{"compound": "bare W(100) surface", "system": "one impact of a neutral 15 eV He atom, normally incident, aimed 0.55 Å from a top-layer W atom and 1.49 Å from one 1.5 Å deep, substrate temperature 0 K, depths relative to the highest substrate atom, negative above it", "method": "r²SCAN molecular dynamics", "remark": "one trajectory, not a mean", "kinetic energy of the impinging particle at a simulation time of 14.3 fs [eV]": 12.42, "kinetic energy of the impinging particle at a simulation time of 17 fs [eV]": 13.19, "kinetic energy of the impinging particle at a simulation time of 22 fs [eV]": 13.95, "kinetic energy of the impinging particle at a simulation time of 27 fs [eV]": 14.14, "kinetic energy of the impinging particle at a simulation time of 29.5 fs [eV]": 14.18, "kinetic energy of the impinging particle at a simulation time of 34.5 fs [eV]": 14.22}
{"compound": "Si(100)-(2×1) surface with all dimers doubly occupied by Br (one per dimer atom)", "system": "one impact of a neutral 15 eV Ar atom, incident along the normal, on a line that passes 0.93 Å from Br 2.1 Å above the top and 0.70 Å from Si at the top, slab at 0 K, depths below the host's highest atom, negative above it", "method": "r²SCAN molecular dynamics", "remark": "one trajectory, not a mean", "kinetic energy of the impinging particle at a simulation time of 1.3 fs [eV]": 15.02, "kinetic energy of the impinging particle at a simulation time of 8.9 fs [eV]": 14.97, "kinetic energy of the impinging particle at a simulation time of 16.6 fs [eV]": 14.34, "kinetic energy of the impinging particle at a simulation time of 24.8 fs [eV]": 10.52, "kinetic energy of the impinging particle at a simulation time of 33.1 fs [eV]": 4.14, "kinetic energy of the impinging particle at a simulation time of 37.8 fs [eV]": 3.90}
{"compound": "bare Pt(111) surface", "system": "one impact of a neutral 6.8 eV Xe atom, 30° off normal, 0 K slab, initial line of flight 1.11 and 1.77 Å from two Pt atoms of the top layer, depth z positive into the slab from the outermost host atom", "method": "r²SCAN molecular dynamics", "remark": "one trajectory, not a mean", "kinetic energy of the impinging particle at a simulation time of 159.7 fs [eV]": 1.59, "kinetic energy of the impinging particle at a simulation time of 201.7 fs [eV]": 1.95, "kinetic energy of the impinging particle at a simulation time of 237.7 fs [eV]": 2.03, "kinetic energy of the impinging particle at a simulation time of 309.7 fs [eV]": 1.97, "kinetic energy of the impinging particle at a simulation time of 345.7 fs [eV]": 1.93}
{"compound": "fluorinated (-111) surface of monoclinic HfO2 with 18.3 fluorine atoms per square nanometer", "system": "one impact of a neutral 35 eV Ar atom, θ = 0° from the surface normal, impact parameter b = 1.14 Å (F, height 1.0 Å) and 1.30 Å (Hf, depth 0.5 Å), T_slab = 0 K, depth = 0 at the topmost host atom, negative above", "method": "r²SCAN molecular dynamics", "remark": "one trajectory, not a mean", "kinetic energy of the impinging particle at a simulation time of 29 fs [eV]": 14.30, "kinetic energy of the impinging particle at a simulation time of 39.8 fs [eV]": 6.37, "kinetic energy of the impinging particle at a simulation time of 78.3 fs [eV]": 3.10, "kinetic energy of the impinging particle at a simulation time of 107.6 fs [eV]": 4.55, "kinetic energy of the impinging particle at a simulation time of 121.3 fs [eV]": 4.79, "kinetic energy of the impinging particle at a simulation time of 148.2 fs [eV]": 4.80}
{"compound": "bare Cu(111) surface", "system": "one impact of a neutral 5 eV F atom, normally incident on a substrate at 0 K, aimed 0.1 Å off the outermost copper atom, along a line 0.10 Å from top-layer copper and 1.36 Å from copper 2.1 Å beneath the top, when the projectile experiences its largest force", "method": "r²SCAN molecular dynamics", "remark": "the total energy wasn't well conserved; one trajectory, not a mean", "projectile KE [eV]": 0.25}
{"compound": "non-crystalline SiO2 having 1.4 free OH groups per nm² of surface", "system": "one impact of a neutral 50 eV Ar atom, incident at 75° from the normal, on a line that passes 1.57 Å from O 0.6 Å below the top and 1.87 Å from O 0.4 Å below the top, slab at 0 K, depths below the host's highest atom, negative above it", "method": "r²SCAN molecular dynamics", "remark": "one trajectory, not a mean; a learned potential made the glass", "kinetic energy of the impinging particle at a simulation time of 23.7 fs [eV]": 43.17, "kinetic energy of the impinging particle at a simulation time of 26.4 fs [eV]": 41.78, "kinetic energy of the impinging particle at a simulation time of 40.4 fs [eV]": 38.74, "kinetic energy of the impinging particle at a simulation time of 54.6 fs [eV]": 39.53, "kinetic energy of the impinging particle at a simulation time of 64 fs [eV]": 39.43, "kinetic energy of the impinging particle at a simulation time of 78.1 fs [eV]": 39.79}
{"compound": "F- and NH-containing amorphous Si3N4 after atomic rearrangement", "system": "one impact of a neutral 25 eV Ar atom, projectile launched perpendicular to the surface, aimed to miss hydrogen 1.0 Å deep by 0.33 Å and nitrogen 1.8 Å deep by 0.78 Å, 0 K substrate, depths taken from the highest host atom, negative above it", "method": "r²SCAN molecular dynamics", "remark": "the total energy wasn't well conserved; one trajectory, not a mean; a learned potential made the glass", "kinetic energy of the impinging particle at a simulation time of 37.5 fs [eV]": 5.83, "kinetic energy of the impinging particle at a simulation time of 49.7 fs [eV]": 5.10, "kinetic energy of the impinging particle at a simulation time of 82 fs [eV]": 1.51, "kinetic energy of the impinging particle at a simulation time of 161.3 fs [eV]": 1.40, "kinetic energy of the impinging particle at a simulation time of 227.8 fs [eV]": 1.63, "kinetic energy of the impinging particle at a simulation time of 271.7 fs [eV]": 1.64}
{"compound": "graphite(0001)", "system": "one impact of a neutral 42 eV Ar atom, incident along the normal, aimed at a point 0.1 Å from the highest C atom, on a line that passes 0.10 Å from C at the top and 1.36 Å from C at the top, slab at 0 K, depths below the host's highest atom, negative above it", "method": "r²SCAN molecular dynamics", "remark": "one trajectory, not a mean", "kinetic energy of the impinging particle at a simulation time of 59 fs [eV]": 0.80, "kinetic energy of the impinging particle at a simulation time of 74.6 fs [eV]": 7.57, "kinetic energy of the impinging particle at a simulation time of 84.2 fs [eV]": 8.98, "kinetic energy of the impinging particle at a simulation time of 94.1 fs [eV]": 9.10}